DFT (r2SCAN) predicts that Y diffusion along the Σ5(210)[001] STGB in fcc Rh (remark: this method missed its lab check) has an E(substitutional Y) − E(most stable Y state there) of 0.56 eV, a relative energy of the substitutional Y–vacancy pair on Rh sites, referenced to the most stable Y state there of 0.00 eV and a relative energy of the Y interstitial or interstitialcy, referenced to the most stable Y state there of 1.57 eV.